crystal  symmetry  case  functional  remark  result
Mo(CH2CHCH2)Cp(CO)2 adsorbed on Mo(110) precovered with 4.6 O per nm²  -  1.75 nm² cell  rev-vdW-DF2  this method missed its lab check on clean surfaces  E_ad (negative = bound) -4.64 eV
low-density non-crystalline InGaZnO4 (mass density 5.24 g/cm³)  -  Ga atom (bonded to 4 O; 3.67 Å from the defect) at an O vacancy (charge +2; the missing O was bonded to 2 Ga and 1 Zn; nearest metals Zn at 1.7 Å, Ga at 2.6 Å, Ga at 2.8 Å, Ga at 3.6 Å and Ga at 3.7 Å)  LAK on r²SCAN geometries  such values missed their lab check; a learned potential made the glass; includes a lasting rearrangement of the glass  nuclear quadrupole coupling constant C_Q of ⁷¹Ga 22.7 MHz
amorphous Si3N4 with 4.3 NH2 and 4.3 NH per 100 Å² of surface  -  reaction N-H* + Ru(EtCp)2 → N-Ru(EtCp)* + EtCpH (Ru(EtCp)2 = bis(ethylcyclopentadienyl)ruthenium) at a full inhibitor layer of 2,2,6,6-tetramethyl-3,5-heptanedione (enol) (bound by Hthd + NH2* → C11H19O2* + NH3; 1.7 per nm²), less one molecule per cell,, 1.16 nm² cell, gas at 10 Pa  transition-state theory on r²SCAN+rVV10  not checked against measurements; crowded by its periodic images; its edge-sharing tetrahedra may be unusually reactive; one patch of a glass that a learned potential made; the product can fall back, so it assumes a further step that takes 1 s; the reference layer relaxed to a lower form; the slab has a lower form; with estimated vibrations  log10(r_net / s⁻¹) per site at 150 °C, competing reactions neglected -25.6; log10(r_net / s⁻¹) per site at 250 °C, competing reactions neglected -20.6; log10(r_net / s⁻¹) per site at 350 °C, competing reactions neglected -16.7
HCl-covered InP(110) (6.1 HCl/nm², initially bare)  -  1.47 nm² cell  r²SCAN+rVV10  a rebuilt layer, which a real surface needn't reach; from a provisional projection  average ICOHP of the Cl-In bonds for added Cl coordinated to 1 In -5.26 eV; ICOBI_avg (Cl–In) for added Cl with 1 Cl–In bonds 0.78
reaction CH2CHCHCH2O* + O* → CH2CHCHCHO* + OH* on the Ru(0001) surface  -  -  harmonic transition-state theory on RPBE//rev-vdW-DF2  -  log10 of the forward rate coefficient in s⁻¹ per surface site at 200 °C, for unit coverages of the reactants -2.8; log10 of the forward rate coefficient in s⁻¹ per surface site at 300 °C, for unit coverages of the reactants 0.0; log10 of the forward rate coefficient in s⁻¹ per surface site at 400 °C, for unit coverages of the reactants 1.9; log₁₀(k_−1/s⁻¹), reverse step, per site with θ = 1 for each reacting adsorbate, T = 300 °C 0.9
decomposition of adsorbed CH3CH to adsorbed CH3 and CH over the Mo/N-terminated (001) surface of β-Mo2N  -  -  harmonic transition-state theory on r²SCAN+rVV10//rev-vdW-DF2  the same calculation in rev-vdW-DF2 missed its lab check on barriers  base-10 logarithm of the forward reaction rate constant in s⁻¹ at 200 °C 6.3; base-10 logarithm of the forward reaction rate constant in s⁻¹ at 300 °C 7.5; base-10 logarithm of the forward reaction rate constant in s⁻¹ at 400 °C 8.4; log₁₀(k_−1/s⁻¹), reverse step, per site with θ = 1 for each reacting adsorbate, T = 300 °C 1.3
bulk GaAs (F-43m) in which 3.12% of the gallium sites are occupied by zinc (impurity density 6.9×10²⁰ cm⁻³)  -  periodic array of neutral dopants, at the undoped r2SCAN lattice, no spin-orbit coupling  r2SCAN meta-GGA  not checked against measurements  energy of the VBM above the Fermi level for the undoped host at the same hole concentration, assuming rigid bands 0.225 eV; N(E_F) of the undoped host with rigid bands at the same hole concentration 4.7e+21 per eV per cm³
CuAl2  #140  Li atom occupying an Al lattice site (LiAl)  r2SCAN meta-GGA  not checked against measurements  Li impurity formation energy, referenced to bulk Li and bulk Al 0.04 eV